Simulation summary

[rev-vdW-DF2] TiN(111) with one monolayer of O continuing the lattice at the next N sites, every third O carrying H, band of the symmetric Si-C stretch of CH3 bonded to Si (one mode per cell) at the reacting site after the step O-H* + SiMe3(NMe2) → O-SiMe3* + HNMe2, 0.9 nm² surface cell (remark: not checked against measurements; an idealized termination; the product may have lower forms): infrared intensity (per cell, field normal to the surface) = 2.9 km/mol